Simulation summary

Task: estimate the PBE0-D3(BJ) result for the gas-phase reaction CH3NHCHCH2 → CH2CHNH + CH3.
Answer: molar reaction enthalpy at 298 K 294.7 kJ mol⁻¹ and ΔrS at 298 K, 1 bar 157 J/(mol K)

Q: What does LAK on r²SCAN geometries give for a Ga atom (bonded to 5 O; 2.84 Å from the defect) at interstitial H (charge -1; as a hydroxyl; nearest metals Ga at 2.4 Å, Ga at 2.4 Å, Ga at 2.5 Å, Ga at 2.8 Å and Ga at 3.2 Å) in amorphous Ga2O3 (remark: such values missed their lab check; a learned potential made the glass; metals trap two of the electrons, and in HSE06 such forms are almost never as stable as charge +1; includes a lasting rearrangement of the glass)?
A: The ⁷¹Ga quadrupole coupling constant (C_Q) is 13.2 MHz.

Task: estimate the r²SCAN+rVV10//rev-vdW-DF2 result for Al(C2H5)* + H* -> Al* + C2H6* on NiAl(110) (Al/Ni termination) (remark: this method puts whole depositions too far uphill).
Answer: reaction energy with each species adsorbed separately 0.88 eV

Q: What does HSE06 ΔSCF on r²SCAN+rVV10 geometries give for a Si atom (in C3H9Si; bonded to 3 C, and to Si of the surface) of reacted SiMe3(NHSiMe3) (split into C3H9Si (on Si) and C3H10NSi (on Si)) on bare Si(100) p(2×2) surface with tilted dimers (coverage = 0.85/nm2) (remark: not checked against measurements; other products may be lower)?
A: The core-level Si 2p3/2 binding-energy shift (relative to Si bonded to N and 3 C in gaseous SiMe3(NHSiMe3)) is -1.03 eV.

Q: What does RPBE give for MoSi2 in I4/mmm (C11b structure, equibiaxial tension in the (001) plane, out-of-plane stress relaxed)?
A: The average in-plane true stress at 12% biaxial strain is 30.4 GPa, the average in-plane true stress at 14% biaxial strain is 31.3 GPa, the average in-plane true stress at 16% biaxial strain is 31.2 GPa and the average in-plane true stress at 18% biaxial strain is 30.5 GPa.

Q: What does r²SCAN on r²SCAN+rVV10 geometries give for a surface O atom (bonded to H and Zr, and to C of the adsorbate; 0.7 Å above the adsorbate-free surface's top heavy atom) beside intact adsorbed hexafluoroacetylacetone (enol) on hydroxylated monoclinic ZrO2(-111), with 4.5 bridging OH per nm² (coverage 0.75 per nm²) (remark: at best metastable, as a reacted form is lower; a bond of the surface opens)?
A: The Bader atomic charge q(O) in the electronic ground state is -1.23 e and the Bader atomic charge q(O) in the core-hole final state, hole charge counted is -0.79 e.

Q: What does r²SCAN+rVV10 give for single Pd atom on unsupported 1H-phase MoSe2 monolayer with one Mo atom removed (remark: not checked against measurements; leaving the opening costs more)?
A: The barrier to cross the sheet from its landing position is 0.07 eV.

Task: estimate the transition-state theory on optB88-vdW//r²SCAN+rVV10 result for the reaction HfCp(NMe2)3 → C11H22HfN3* + H* (by C-H scission; HfCp(NMe2)3 = (cyclopentadienyl)tris(dimethylamido)hafnium) at a full inhibitor layer of trichloro(propyl)silane (bound by Si(nPr)Cl3 → SiC3H7Cl2* + Cl*; 2.0 per nm²) on clean Cu(111) surface (1.48 nm² slab cell, gas phase at 10 Pa) (remark: not checked against measurements; a product has no bond to the surface, and might desorb; the inhibitors move aside, over an unknown barrier; with estimated vibrations).
Answer: lg(k_rev/s⁻¹), T = 250 °C 8.5

Q: What does DD-RSH-CAM give for a C interstitial defect (C_i) in cubic BAs (remark: a lower state may be missing; a charge may not be stable; this method missed its lab check on levels)?
A: The luminescence band width at 300 K for capture of a hole by the defect with charge -1 is 0.29 eV.

Q: What does LAK give for LuB2C in Pbam (r2SCAN-optimized geometry with lattice parameters c < a < b)?
A: The G/A (ballistic) across (001) is 0.519 ×10¹⁵ S/m², the G/A (ballistic) across (100) is 0.361 ×10¹⁵ S/m², the G/A (ballistic) across (010) is 0.302 ×10¹⁵ S/m², the G/A (ballistic) across (110) is 0.367 ×10¹⁵ S/m², the G/A (ballistic) across (101) is 0.484 ×10¹⁵ S/m² and the G/A (ballistic) across (011) is 0.477 ×10¹⁵ S/m².

Task: estimate the r²SCAN + one-dimensional multiphonon theory with HSE06 coupling result for a C interstitial defect (C_i) in wurtzite AlN in P63mc (total spin moment of 1 μB in the +1 charge state and 2 μB in the 0 charge state) (remark: the spin is unsure; from an extrapolated curve; depends on where the coupling is taken; such values missed their lab check badly, and real capture can be far faster).
Answer: σ_p (direct multiphonon, 300 K, q = 0) 3.4e-19 cm²

Q: What does transition-state theory on HSE06-D3(BJ)//r²SCAN+rVV10 give for the reaction [C2H3O2]* + MoOF4 → F* + [C2H3O2]MoOF3 at a full inhibitor layer of acetic acid (bound by AcOH + NH2* → C2H3O2* + NH3; 4.3 per nm²) on a-Si3N4 surface bearing 4.3 NH2 groups and 4.3 NH groups per nm² (1.16 nm² slab cell, gas phase at 10 Pa) (remark: not checked against measurements; a higher saddle may lie on the way; an unconfirmed saddle; its edge-sharing tetrahedra may be unusually reactive; its electronic state is in doubt; one patch of a glass that a learned potential made; the by-product is still bonded; the slab has a lower form; with estimated vibrations)?
A: The log10 of the site-normalised net rate (s⁻¹) at 250 °C, parallel reactions not considered is -9.4, the log10 of the site-normalised net rate (s⁻¹) at 400 °C, parallel reactions not considered is -7.0 and the log10 of the site-normalised net rate (s⁻¹) at 550 °C, parallel reactions not considered is -5.4.

Q: What does HSE give for Fe on Al's site in InAl7N8 in Cm (an ordered alloy, on the 2a site with 4 N neighbours at a mean 1.91 Å, with the pure elements as reservoirs) (remark: a hybrid suits this metal reservoir poorly; not checked against measurements)?
A: The E_form (E_F at midgap) is 2.87 eV, the most stable charge state with the Fermi level at midgap is 0.00 e, the formation energy at the VBM for charge state +1 is 2.56 eV, the formation energy at the VBM for charge state 0 is 2.87 eV and the formation energy at the VBM for charge state -1 is 5.83 eV.

Task: estimate the scalar-relativistic ωB97M-V result for the Sr–Hf pair (neutral atoms, isolated) (energies in the center-of-mass system, collision at zero impact parameter, lowest state found) (remark: not checked against measurements; lacks spin-orbit coupling, which matters here).
Answer: internuclear separation at closest approach for E = 1 eV 2.551 Å, internuclear separation at closest approach for E = 3 eV 2.157 Å, internuclear separation at closest approach for E = 10 eV 1.802 Å, internuclear separation at closest approach for E = 30 eV 1.499 Å and internuclear separation at closest approach for E = 100 eV 1.192 Å

Task: estimate the r²SCAN ΔSCF on HSE06 geometries result for an N atom (bonded to 1 H at 1.00 Å and 3 Ga at 1.95 to 1.96 Å; bonded to the added H; 1.2 Å into the GaN from the interface at the N face (000-1) of GaN) at interstitial H (charge +1; 0.2 Å into the GaN from the interface at the N face (000-1) of GaN) in a stack of pseudomorphic Al0.25Ga0.75N on GaN(0001) (remark: atoms' shifts narrowly missed their lab check; one small model of the interface; the alloy is an ordered stand-in).
Answer: N 1s chemical shift relative to the same atom in the absence of the defect 1.26 eV

Task: estimate the ωB97M-V without VV10//ωB97X-D3(BJ) result for gaseous SO2 (name: sulfur dioxide) (remark: not checked against measurements).
Answer: mean electronic polarisability at zero frequency 3.74 Å3

Q: What does r²SCAN-D4//PBE0-D3(BJ) give for the gas-phase reaction Rh(MeCp)(CO)2 + H2 → RhH(CO)2 + MeCpH (remark: not checked against measurements)?
A: The enthalpy change of the reaction at 298 K is 184.1 kJ mol⁻¹.

Q: What does optB88-vdW//rev-vdW-DF2 give for CHCO(ads) → CHC(ads) + O(ads) on Rh(111) at a CH3C precoverage of 6.0 nm⁻² (slab cell with a surface area of 1.01 nm²) (remark: the same calculation in rev-vdW-DF2 missed its lab check on clean surfaces' barriers)?
A: The barrier height from the adsorbed reactant to the transition state is 2.46 eV, the reverse E_a relative to isolated adsorbed products is 1.46 eV and the TS energy shift, covered minus clean surface, gas-referenced is 0.57 eV.

Task: estimate the r²SCAN+rVV10 result for the reaction O-H* + MoCl5 → O-MoCl4* + HCl at a full inhibitor layer of acetic acid (bound by AcOH + OH* → C2H3O2* + H2O; 5.4 per nm²), less one molecule per cell, on a-Al2O3 (7.2 OH/nm²) (in-plane cell area 1.11 nm²) (remark: not checked against measurements; a surface atom is drawn up, over an unknown barrier; one patch of a glass that a learned potential made; the reference layer relaxed to a lower form; the slab has a lower form; the top may be a constrained point on the way into the layer).
Answer: apparent barrier (transition state vs. separated reactants) 1.08 eV and E_TS(inhibited) − E_TS(uninhibited), each at its best site 2.40 eV

Task: estimate the CCSD(T)//ωB97X-D3(BJ) result for the gas-phase ion-pair formation e⁻ + Mo(OH)4 → Mo(OH)3⁺ + OH⁻ + e⁻ (remark: not checked against measurements; a ground state's spin is unsure).
Answer: thermodynamic threshold energy at 0 K 9.33 eV

Q: What does r²SCAN give for C at the Σ5 (001) twist grain boundary in bcc Mo (one solute atom per 0.99 nm²) (remark: not checked against measurements)?
A: The E_seg^FS of an interstitial solute from bulk Mo, solute kept at its as-cleaved position (negative = bound) is -2.74 eV.

Task: estimate the rev-vdW-DF2 result for an ordered monolayer of the phosphonic acid C4H11O3P (R-PO(OH)2 → RPO3H* + ½ H2, R = butyl) on bare Ru(0001) surface (3.17 molecules/nm², 1 per cell) (remark: not checked against measurements).
Answer: reaction energy per molecule relative to the uncoated surface and gas-phase molecules (negative = favorable) -2.31 eV, areal reaction energy ΔE/A (uncoated surface and gas as reference, ΔE < 0 favorable) -7.3 eV/nm² and work function of the unfunctionalized surface 5.38 eV

Task: estimate the r²SCAN result for a Zn atom (bonded to 4 O; 3.29 Å from the defect) at interstitial H (charge -1; as a hydroxyl; nearest metals Zn at 2.2 Å, In at 2.4 Å, In at 2.6 Å, In at 2.7 Å and Ga at 3.0 Å) in amorphous In-Ga-Zn oxide (In:Ga:Zn = 3:1:2) (remark: such values missed their lab check; a learned potential made the glass; metals trap two of the electrons, and in HSE06 such forms are almost never as stable as charge +1).
Answer: nuclear quadrupole coupling constant C_Q of ⁶⁷Zn 37.7 MHz and quadrupole asymmetry parameter η 0.62

Q: What does ωB97M-V without VV10//ωB97X-D3(BJ) give for gaseous Ge(OEt) (name: ethoxogermanium) (remark: not checked against measurements)?
A: The mean electronic polarisability at zero frequency is 10.3 Å3.